{"formula": "LaCoRhPt3", "sg": "Imma", "xc": "SevenNet-0 (machine-learned potential)", "remark": "not the ground state", "bulk modulus [GPa]": 157}
{"formula": "Ca3Cu4Si2", "sg": "C2/m", "xc": "PBEsol", "bulk modulus [GPa]": 59}
{"formula": "Mg3CuAl3Ge2", "sg": "P-62m", "xc": "PBEsol+D3(BJ)", "bulk modulus [GPa]": 82}
{"formula": "Fe3Co2Pt4", "sg": "C2/m", "xc": "EAM (force field)", "bulk modulus [GPa]": 208}
{"formula": "V2Ir3Al", "sg": "P4/mmm", "xc": "SevenNet-0 (machine-learned potential)", "bulk modulus [GPa]": 236}
{"formula": "Co4Pt4Ni5Rh", "sg": "Pm", "xc": "SevenNet-l3i5 (machine-learned potential)", "bulk modulus [GPa]": 212}
{"formula": "RbK3Na2As2", "sg": "P3m1", "xc": "PBEsol", "bulk modulus [GPa]": 16}
{"formula": "Cu9CoSb2", "sg": "P-3m1", "xc": "MACE-MPA-0 (machine-learned potential)", "bulk modulus [GPa]": 106}
{"formula": "CoPtNi4", "sg": "Cmmm", "xc": "PBEsol", "bulk modulus [GPa]": 236}
{"formula": "CrMoPt2Ni12", "sg": "Cmmm", "xc": "PBEsol", "bulk modulus [GPa]": 240}
{"formula": "CuGaAl", "sg": "P4/nmm", "xc": "PBEsol", "bulk modulus [GPa]": 99}
{"formula": "CrPd5Au6", "sg": "Immm", "xc": "PET-OMat-S (machine-learned potential)", "remark": "not the ground state", "bulk modulus [GPa]": 120}
{"formula": "Sr2HfS4", "sg": "Pbam", "xc": "PBEsol", "bulk modulus [GPa]": 57}
{"formula": "MgBe7C4", "sg": "P-43m", "xc": "PET-MAD-S 1.6 (machine-learned potential)", "bulk modulus [GPa]": 169}
{"formula": "RuRh4", "sg": "C2/m", "xc": "SevenNet-0 (machine-learned potential)", "bulk modulus [GPa]": 245}
{"formula": "Mn3PtS8", "sg": "R-3m", "xc": "rVV10", "bulk modulus [GPa]": 40}
{"formula": "TiTaMo3", "sg": "Fmm2", "xc": "PET-MAD-S 1.6 (machine-learned potential)", "bulk modulus [GPa]": 165}
{"formula": "Pd3Au2Al", "sg": "Cmmm", "xc": "PBEsol", "bulk modulus [GPa]": 182}
{"formula": "Ba4PBiO", "sg": "I4mm", "xc": "PBEsol", "bulk modulus [GPa]": 37}
{"formula": "MnAl4", "sg": "I4/m", "xc": "MACE-MPA-0 (machine-learned potential)", "bulk modulus [GPa]": 90}
{"formula": "NbAu4", "sg": "I4/mmm", "xc": "PET-OMat-S (machine-learned potential)", "bulk modulus [GPa]": 143}
{"formula": "MgY3Ir3Zn2", "sg": "Amm2", "xc": "PET-MAD-S 1.6 (machine-learned potential)", "bulk modulus [GPa]": 104}
{"formula": "BeZn3Te4", "sg": "P-43m", "xc": "PET-MAD-S 1.6 (machine-learned potential)", "bulk modulus [GPa]": 49}
{"formula": "IrPd2Sn4", "sg": "R-3m", "xc": "PBEsol", "bulk modulus [GPa]": 117}
{"formula": "PdNi6", "sg": "R-3m", "xc": "r2SCAN", "bulk modulus [GPa]": 209}
{"formula": "RhSn4", "sg": "P4/nbm", "xc": "PET-OMat-S (machine-learned potential)", "bulk modulus [GPa]": 54}
{"formula": "LaSc2NO2", "sg": "P-3m1", "xc": "SevenNet-l3i5 (machine-learned potential)", "bulk modulus [GPa]": 147}
{"formula": "Hf2NiGeSi", "sg": "C2/m", "xc": "SevenNet-l3i5 (machine-learned potential)", "bulk modulus [GPa]": 163}
{"formula": "Ru2CuAl6", "sg": "C2/m", "xc": "MACE-MPA-0 (machine-learned potential)", "bulk modulus [GPa]": 141}
{"formula": "Rh2NiIn3", "sg": "P-3m1", "xc": "PBEsol", "bulk modulus [GPa]": 162}
{"formula": "Ag4Au4Al", "sg": "Cm", "xc": "EAM (force field)", "bulk modulus [GPa]": 131}
{"formula": "Fr2ScAgCl6", "sg": "Fm-3m", "xc": "PET-MAD-S 1.6 (machine-learned potential)", "bulk modulus [GPa]": 28}